Calculated properties

formula & space group & system & functional & remark & ionization energy [eV] & experiment \\
\hline
MgZn$_3$O$_4$(010) surface & Cm, #8 & d$_{slab}$ = 6.5 Å & DFT (LDA) & - & 6.23 & - \\
MoSeS & - & sheet & HSE06@PBE & doubtful & 5.56 & - \\
Na$_2$PS$_3$(110) surface & C2/m, #12 & d$_{slab}$ = 5.6 Å & DFT-PBE & - & 4.99 & - \\
LaBO$_3$ (lanthanum borate) & - & (010) surface slab, roughly 8 Å in thickness, outermost O sites occupied by S & DFT (r2SCAN) & - & 5.56 & - \\
In2AlP3 & P3m1 & (11-20) surface, 8.2 Å film & vdW-DF-cx & - & 5.51 & - \\
2H-silicon carbide(10-10) surface & P6$_3$mc, #186 & 10.7-Å-thick slab passivated with hydrogen & DFT (r2SCAN) & - & 5.12 & - \\
I-copper tungsten sulfide & - & nanosheet, layer count 1 & r2SCAN+D3(BJ) & - & 5.86 & - \\
BN & F-43m & (110) surface, 14.0 Å film & RPBE & - & 6.56 & - \\
As$_2$Te$_3$ (arsenic telluride) & C2/m, #12 & nanosheet, N = 4 layers & HSE06@PBE & - & 4.90 & - \\
zinc-blende CdSe & F-43m & (110) surface, 10.8 Å film & DFT-PBEsol & - & 5.65 & CdSe (wurtzite, P63mc): ionisation energy 6.62 eV ((110) face, photothreshold) \\
WS2 & - & neutral S vacancy in a sheet, under +1.2% of biaxial strain in its plane, 36-atom cell & HSEsol & - & 6.12 & - \\
berndtite (tin disulfide) & P-3m1, #164 & nanosheet, N = 3 layers & PBE+D3(BJ) & - & 6.67 & SnS2 (P-3m1): ionisation energy 6.44 eV (single crystal, 300 K, slight surface contamination, possible band bending, XPS) \\
SnGeSe$_2$(110) surface & Cmc2$_1$, #36 & d$_{slab}$ = 12.5 Å & SCAN & - & 4.91 & - \\
InGaSe$_2$ & - & nanosheet & revTPSS & doubtful & 5.97 & - \\
W$_2$SSe$_3$ & Pmn2$_1$, #31 & nanosheet, N = 2 layers & r2SCAN+D3(BJ) & doubtful & 5.48 & - \\
HfZrO$_4$ (HZO) & Cmmm, #65 & (010)-oriented surface, d$_{slab}$ = 13.8 Å & HSE06@PBE & - & 8.59 & - \\
P (phosphorus) & - & substitutional Sb in a sheet, 3.12% Sb doping & WC & doubtful & 5.96 & - \\
AuCu$_3$OS(11-20) surface & R3m, #160 & d$_{slab}$ = 13.1 Å & hybrid DFT (HSE06) & - & 5.95 & - \\
ZrO$_2$ (zirconia) & Pca2$_1$, #29 & (100)-oriented surface, d$_{slab}$ = 10.5 Å & DFT-PBE & - & 7.46 & - \\
InAlAs$_2$(11-20) surface & P3m1, #156 & d$_{slab}$ = 6.2 Å & DFT (LDA) & - & 5.39 & - \\
MgO & Fm-3m & (001) surface, 8.4 Å film & PW91 & - & 5.28 & MgO (Fm-3m): ionisation energy 9.1 eV (UPS) \\
LuTaO$_4$ (lutetium tantalate) & Pc, #7 & (010)-oriented surface, d$_{slab}$ = 15.1 Å & DFT (LDA) & - & 7.62 & - \\
SnBiSbTe$_4$ & R3m, #160 & nanosheet, layer count 1 & DFT (LDA) & - & 5.24 & - \\
chalcopyrite-type CuPN$_2$(110) surface & - & d$_{slab}$ = 4.6 Å & DFT (r2SCAN) & - & 5.60 & - \\